Within RPBE//r2SCAN+rVV10, the reaction O-SiHCl2* + O3 → O-SiCl2(OOOH)* (oxidant's insertion; following O-H* + SiHCl3 → O-SiHCl2* + HCl; the grafted Si is bonded to one O of the surface) on silanol-terminated SiO2(101) in the α-cristobalite structure, αOH = 4.9 OH/nm² (single silanols only) (lateral cell area of 1.63 nm²) (remark: not checked against measurements) is found to have a precursor-state adsorption energy before reaction (negative = bound) of 0.15 eV, an energy of the product relative to the separated reactants of -2.72 eV and an energy of reaction from isolated reactants to product, at the best site identified of -2.84 eV.